Formula & Space group & System & Functional & Remark & Result & lab value \\
\hline
vesignieite (BaH2Cu3V2O10) & C2/m, monoclinic & neutral antisite vanadium on the Cu sublattice (2-fold site), 36-atom supercell & r²SCAN+D3(BJ)-ATM & not the ground state & M_tot per cell 6 μB & - \\
MnBa3N3 (0001) surface & P63/m, hexagonal & 5.4 Å thick & r²SCAN & - & average nearest-neighbor distance 2.114 angstrom; distance between the top and bottom atomic planes of the slab 2.948 angstrom; shortest interatomic distance 1.673 angstrom & - \\
BeCu & Pm-3m & (110) surface, 15.1 Å film & TM & doubtful: the cell isn't fully relaxed & γ_surf 2.34 J/m² & - \\
SrB6 & Pm-3m & - & PET-MAD-S 1.6+D3(BJ) (machine-learned potential) & - & formation energy per atom -0.55 eV per atom & formation enthalpy = -0.312 eV/atom (298 K) \\
Mg2La3In4 & C2/m & - & r²SCAN+SOC & - & calculated energy band gap 0.00 eV & - \\
SnGe3Se3Te (11-20) surface & R3m, rhombohedral & 4.0 Å thick & r²SCAN & - & ionization potential (IP) 5.05 eV & - \\
In2Te5 & C2/m & neutral Te vacancy (next to 4 Te), 35-atom cell & DD-r²SCANH & - & M_tot per cell 2 μB; maximum local spin moment 0.350 μB & - \\
Nb5Ta3As3P5 & Cm, monoclinic & neutral H in an interstitial position (H(i)), 32-atom supercell & r²SCAN & - & density of electronic states g(E) within roughly 0.4 eV on either side of the Fermi level 0.255 states/eV per atom & - \\